| Compound | Symmetry | Case | Functional | Remark | Result |
|---|---|---|---|---|---|
| Al(N(CH3)2)2(EtCp) adsorbed on Al/Ni-terminated NiAl(110) | - | - | optB88-vdW//rev-vdW-DF2 | the same calculation in rev-vdW-DF2 missed its lab check on binding energies | harmonic Gibbs free energy of adsorption at 10 Pa and 200 °C -1.01 eV; harmonic Gibbs free energy of adsorption at 10 Pa and 300 °C -0.66 eV; harmonic Gibbs free energy of adsorption at 10 Pa and 400 °C -0.31 eV |
| EtOH adsorbed on TiN(111), with a full layer of O in the places of the next N | - | molecular adsorption, coverage 1.08 nm⁻² | r2SCAN+rVV10 | not checked against measurements; an idealized termination | adsorption energy, defined as E(adsorbate/surface) − E(surface) − E(free adsorbate) -0.54 eV |
| amorphous InGaZnO4 | - | In atom (bonded to 5 O; 3.50 Å from the defect) at interstitial H (charge -1; as H on metal; nearest metals Ga at 1.5 Å, Zn at 2.3 Å, Ga at 2.5 Å, Ga at 2.9 Å and Zn at 3.0 Å) | r2SCAN | not checked against measurements; a learned potential made the glass; the structure isn't a minimum in HSE06; usually not the lowest form at this charge; without the cell's charged background, about 0.2 eV higher per unit of positive charge; with the core hole its sign may differ | In 1s XPS binding energy shift (initial-state approximation) referenced to the mean of all In sites in the defect-free film -0.28 eV; initial-state In 1s core-level shift (CLS) from the same atom's binding energy in the pristine structure 0.25 eV |
| the gas-phase reaction Ge(nBu)Cl3 → GeHCl3 + C4H8 | - | C4H8: 1-butene | PBE0-D3(BJ) | - | absolute wavenumber of the transition state's imaginary normal mode 740 cm⁻¹; dTS(C-H), breaking bond 1.853 angstrom; dTS(Ge-C), breaking bond 2.034 angstrom; transition-state Ge-H bond length (bond being formed) 1.623 angstrom |
| carbon-doped oxide (SiCOH) with one CH3 per Si (amorphous Si22C22O33H66 model) | - | one H2O molecule, solute at rest in its lowest-energy site in one amorphous cell, centred 2.04 Å from the nearest atom of the solute-free host, minimum solute–host separation r(H–O) = 1.90 Å | r2SCAN+rVV10 | the glass is a bond-switching model | 7th highest harmonic vibrational wavenumber of the guest in the rigid glass 190 cm⁻¹; 8th highest harmonic vibrational wavenumber of the guest in the rigid glass 170 cm⁻¹; 9th highest harmonic vibrational wavenumber of the guest in the rigid glass 90 cm⁻¹ |
| vacant O site with F introduced at the defect near the boundary between Al2O3 and (001)-oriented Si | - | 0.2 Å into the amorphous Al2O3 from interface 1, the upper (001) face of Si against Al2O3 | HSE06 | one site in one model | net spin magnetic moment in charge state 0 1 Bohr magnetons; shortest bond distance from the F atom, to a neighbouring Si, charge state 0 1.737 angstrom; atomic charge of F in the intrinsic atomic orbital basis, charge state 0 -0.48 e; Hirshfeld spin on the main spin-bearing atom, Si, q = 0 0.47 Bohr magnetons |
| Rh grown pseudomorphically on Fe(110) | - | 2 ML | r2SCAN+rVV10 | - | WF 5.36 eV; nearest-neighbor distance from the first layer to substrate Fe 2.55 angstrom; mean Bader charge per first-layer atom -0.17 e; absolute value of the Hirshfeld-projected spin moment per atom, top layer 0.56 Bohr magnetons; d-band center of the topmost atomic layer (EF = 0) -2.10 eV |
| Ga2Se3 (monolayer, structure type α-In2Se3) | - | at +1% biaxial strain, uniform polarization reversal at fixed lattice, starting with the fourfold metal below and sixfold above, s is the path length over all atoms | r2SCAN+rVV10 | not checked against measurements | energy relative to the start at s = 0.29 Å 4.6 meV per 5-atom cell; energy relative to the start at s = 0.5 Å 11.3 meV per 5-atom cell; energy relative to the start at s = 0.74 Å 20.8 meV per 5-atom cell; energy relative to the start at s = 0.98 Å 28.6 meV per 5-atom cell; energy relative to the start at s = 1.23 Å 30.8 meV per 5-atom cell; energy relative to the start at s = 1.59 Å 26.5 meV per 5-atom cell |
| diamond cubic Si | - | substitutional Gd atom (Gd_Si) | r2SCAN | may be far off, from a poor partition | Bader charge on Gd for defect charge state q = +1 1.43 e; Bader charge on Gd for defect charge state q = 0 1.46 e; Bader charge on Gd for defect charge state q = -1 1.48 e |
| B-Nb2O5 | - | substitutional C impurity at the O site (C_O), site 8f (2 × Nb, mean bond length 1.94 Å) | r2SCAN | - | unpaired electron count at charge +1 1; on-site magnetic moment of C in the +1 charge state, integrated over the PAW sphere 0.15 Bohr magnetons |
| clean (0001) surface of β-Si3N4 | - | C atom (bonded to 3 H and C; C-C 1.48 Å) of intact adsorbed acetylacetone (enol), areal coverage of 0.67 per square nanometer | PBEsol ΔSCF on r2SCAN+rVV10 geometries | its lab check passed, but had no case like this; the surface is metastable, as it has a lower form; at best metastable, as a reacted form is lower | C 1s XPS binding energy referred to the vacuum level of the surface before adsorption and calibrated to a single measured peak 291.52 eV |
| HfN | Fm-3m | neutral Hf vacancy (V_Hf) | r2SCAN | not checked against measurements | defect formation energy with the Hf chemical potential set to bulk Hf 1.31 eV |
| gaseous GaBr3(OMe2) | - | name: tribromo(dimethyl ether)gallium | PBE0-D3(BJ)//ωB97X-D3(BJ) | not checked against measurements | vertical ionisation energy (VIE) 9.66 eV; adiabatic ionisation potential (AIP) 9.26 eV; adiabatic electron affinity (anion is a weakly bound complex of fragments) 1.39 eV; vertical detachment energy of the anion (weakly bound fragments) 3.35 eV |
| vacancy-compensated Ga-doped ZrO2 (monoclinic, P21/c) with 12.5% Ga on cation sites and 3.12% vacancies on O sites | - | coherent with the (111) plane of the polar phase at -2% biaxial strain, in its own most stable orientation, one SQS supercell (Zr28Ga4O62) | r2SCAN+rVV10 | the monoclinic phase is strongly distorted | cell volume divided by the number of cation sites 34.53 Å³; in-plane film stress, averaged over the two in-plane directions (tensile > 0) -2.3 GPa |
| aqueous conversion of [In(CH5N)(H2O)5]³⁺ (octahedral, singlet, ligand bound by 1 amine N) to [In(CH5N)(H2O)6]³⁺ (pentagonal bipyramidal, singlet, ligand bound by 1 amine N) | - | balanced by liquid water; ligand, in any protonation state: methylamine | r2SCAN-D4/SMD//B3LYP-D4 with no outer waters | not checked against measurements | standard Gibbs free energy change at 25 °C 9.0 kJ/mol |
| wurtzite GaN | P63mc | Mg on Ga's site, in its lowest form at each charge | HSE06 | not checked against measurements | defect relaxation volume for q = 0 2.9 Å³ |
| gaseous [Zn(OiPr)2]2 | - | - | PBE0-D3(BJ) | - | min. d(Zn-O) (central atom–ligand) 1.794 angstrom; upper end of the range of central Zn to ligand O distances 1.936 angstrom; IAO atomic charge at the Zn center 1.46 e; Bader charge of the central Zn atom 1.28 e; intramolecular distance between the two central atoms 2.894 angstrom |
| the reaction CH2CH(O)CHCH* → CH2CH(O)CHC* + H* on Ir(111) | - | - | optB88-vdW//rev-vdW-DF2 | the same calculation in rev-vdW-DF2 missed its lab check | barrier height from the adsorbed reactant to the transition state 0.21 eV |
| β1-NiZn | P4/mmm | - | PBEsol + Boltzmann transport | the same calculation in r2SCAN missed its lab check | ρa(295 K), phonon-limited 4.79 μΩ-cm; ρc(295 K), phonon-limited 2.36 μΩ-cm; orientationally averaged phonon-limited resistivity at 295 K 3.57 μΩ-cm |
| reaction Rh(acac)3* → Rh(CH3C(O)CHC(CH2)O)(acac)2* + H* on Rh(111) precovered with 0.6 acac per nm² | - | 1.57 nm² cell, acac: acetylacetonate | r2SCAN+rVV10//rev-vdW-DF2 | the same calculation in rev-vdW-DF2 missed its lab check on clean surfaces' barriers; the slab's lower magnetic state isn't used | barrier height from the adsorbed reactant to the transition state 0.31 eV; transition-state energy relative to that on the clean surface, both referenced to the gas phase -0.08 eV |
| gas-phase ion-pair formation e⁻ + GaEt2Cl → GaEtCl⁻ + C2H5⁺ + e⁻ | - | - | PBE0-D3(BJ)//ωB97X-D3(BJ) | not checked against measurements | thermodynamic threshold energy at 0 K 9.23 eV |
| bare Au(111) | - | ordered monolayer of the thiol C7H8S (R-SH → RS* + ½ H2, R = benzyl), 3.92 molecules per nm², 2 per cell | rev-vdW-DF2 | without the metal adatoms that real thiolates bind; without the herringbone reconstruction | average number of molecule–surface bonds 2 per molecule; mean bonding distance between sulfur in the molecule and gold in the surface 2.48 angstrom |
| non-crystalline Ga-Zn oxide of metal composition Ga:Zn = 1:5 | - | Zn atom (bonded to 4 O at 1.89 to 2.06 Å), quenched sample no. 1, free of defects | LAK on r2SCAN geometries | such values missed their lab check; a learned potential made the glass | ⁶⁷Zn quadrupole coupling constant (C_Q) -27.3 MHz |
| one Ar atom on free-standing monolayer h-BN with a divacancy | - | - | rev-vdW-DF2 on r2SCAN+rVV10 geometries | r2SCAN+rVV10 missed its lab check on the few such cases measured; bonds of the sheet break open; partly strain, at r2SCAN+rVV10's lattice constant | ΔE (free gas → permeation TS) 3.02 eV; through-plane migration barrier (physisorbed state → TS) 3.12 eV |
| isolated neutral O–Fe atom pair | - | pair energy minus the sum of the isolated-atom energies, lowest state found | scalar-relativistic LDA | not checked against measurements | E_int at R = 0.125 Å 10126.7 eV; E_int at R = 0.15 Å 7339.3 eV; E_int at R = 0.2 Å 4170.4 eV; E_int at R = 0.25 Å 2572.3 eV; E_int at R = 0.3 Å 1700.5 eV; E_int at R = 0.35 Å 1183.7 eV |
| gas-phase dissociation ScEtCl2 → ScCl2 + C2H5 | - | - | CCSD(T)//ωB97X-D3(BJ) | not checked against measurements | bond dissociation energy at 0 K 3.24 eV |
| Ge(100)-(2×1), with one H on each dimer atom | - | etch step (*Ge)2(*GeH)GeF + HF(g) + H2O(g) → (*Ge)2GeF2 + *GeH2 + H2O(g) (HF breaking the Ge-Ge dimer bond, with H2O as the proton's relay), 1.28 nm² cell | HSE06-D3(BJ)//r2SCAN+rVV10 | its k-points omit Γ, so the gap may be too wide | vacuum-aligned lowest unoccupied level of the product slab, free of gaseous products -3.62 eV |
| O(2×2)/Ru(0001) (θ = 0.25 ML, hcp hollow) | - | reaction AlMe3 → AlMe2* + Me* (dissociative adsorption), 1.01 nm² simulation cell | rev-vdW-DF2//r2SCAN+rVV10 | not checked against measurements | overall reaction energy, from the separated reactants to the product -1.98 eV |
| a-Si:H with 10 at.% H (H12Si108 model) | - | reaction Si-Si + NH3 → Si-NH2 + H-Si of one molecule with one Si-Si bond, avg. over 3 typical bond sites | PBE0-D3(BJ) on r2SCAN+rVV10 geometries | the same calculation in r2SCAN+rVV10 missed its lab check on reaction energies; a learned potential made the glass; some cells of the glass have a lower form; many such bonds gave no path; at some sites the search may have missed a lower form | ΔE_rxn (vs. free molecule + empty glass, negative = favourable) 1.34 eV |
| Si vacancy with added H near the interface of SiO2 on the polar faces of 4H-SiC | - | interface 1 (SiO2 on the silicon face, (0001), of 4H-SiC), 3.2 Å into the 4H-SiC | r2SCAN | one site in one model; one charge is only metastable; the passivant doesn't stay bonded at the defect; the defect moves or rebonds away from this site; the same calculation in HSE06 missed its lab check | +3/+1 CTL referenced to the 4H-SiC VBM -0.09 eV |
| thermal ALD of Mo on Mo(110) from Mo(C6H6)2, then (CH3)2NNH2 | - | doses: 10 Pa for 2 s then 100 Pa for 10 s, with 5 s purges | a mean-field microkinetic model on r2SCAN+rVV10//rev-vdW-DF2 (worse than guessing on published processes) | this model missed its lab check; the model has no sink for the precursor's carbon, so any that stays limits growth; saturation is unsure, as dense layers rebuild the surface; no growth of Mo, with solid C favoured; that may be false, as this functional puts deposition too far uphill; may be a numerical spike | net Mo deposition per ALD cycle at 400 °C 0.00 atoms/nm² |
| ZrCp(NMe2)3 adsorbed on dried amorphous SiO2, with strained, exposed Si and 1.4 free OH per nm² | - | coverage 0.69 per nm², reacted: split into ZrC9H17N2 (on O) and C2H6N (on Si), 1 Zr-N bond opened | r2SCAN+rVV10 | this method missed its lab check; one small patch, and a learned potential made the glass; the surface is metastable, as it has a lower form; other products may be lower | reactive adsorption energy E_ads vs. gas-phase adsorbate (more negative = stronger binding) -3.92 eV |